Crystal, System, Method, Remark, Initial-state O 1s binding-energy shift (relative to its element's mean in the defect-free film) [eV], Initial-state O 1s binding-energy shift (relative to the same atom without the defect) [eV]
amorphous indium gallium zinc oxide with an atomic ratio of In:Ga:Zn = 4:2:3, "O atom (bonded to 1 In, 2 Ga and 1 Zn; 2.94 Å from the defect) at interstitial H (charge -1; as H on metal; nearest metals In at 1.9 Å, In at 1.9 Å, Zn at 3.5 Å, Zn at 3.5 Å and In at 3.6 Å)", r²SCAN, "not checked against measurements; a learned potential made the glass; usually not the lowest form at this charge; includes a lasting rearrangement of the glass; without the cell's charged background, about 0.2 eV higher per unit of positive charge; with the core hole its sign may differ", 0.13, -0.02
amorphous indium gallium zinc oxide with an atomic ratio of In:Ga:Zn = 2:1:2, "O atom (bonded to 1 Ga and 2 Zn; to 1 Ga and 3 Zn without the defect; 2.83 Å from the defect) at an O vacancy holding two H (charge 0; as two H on metals; the missing O was bonded to 1 In, 1 Ga and 2 Zn; nearest metals Zn at 2.0 Å, Zn at 2.0 Å, Ga at 2.5 Å, In at 2.8 Å and Zn at 3.1 Å)", r²SCAN, not checked against measurements; a learned potential made the glass; includes a lasting rearrangement of the glass; with the core hole its sign may differ, -0.67, -0.23
non-crystalline In-Ga oxide of metal composition In:Ga = 1:5, "O atom (bonded to 3 Ga; 3.38 Å from the defect) at an O vacancy holding one H (charge -1; as H on metal; the missing O was bonded to 3 Ga; nearest metals Ga at 1.9 Å, Ga at 2.0 Å, Ga at 2.6 Å, Ga at 3.2 Å and Ga at 3.4 Å)", r²SCAN, "not checked against measurements; a learned potential made the glass; metals trap two of the electrons, and in HSE06 such forms are almost never as stable as charge +1; without the cell's charged background, about 0.2 eV higher per unit of positive charge; with the core hole its sign may differ", -0.13, -0.22
amorphous indium gallium zinc oxide with an atomic ratio of In:Ga:Zn = 1:1:2, "O atom (of a hydroxyl; neighbours Ga at 1.91 Å (which has 4 O), Zn at 2.00 Å (4 O); H at 0.968 Å; 0.97 Å from the defect) at interstitial H (charge +1; as a hydroxyl; nearest metals Ga at 2.4 Å, Zn at 2.5 Å, Ga at 3.2 Å, In at 3.3 Å and In at 3.6 Å)", r²SCAN, "not checked against measurements; a learned potential made the glass; without the cell's charged background, about 0.2 eV higher per unit of positive charge; with the core hole its sign may differ", 1.44, 1.82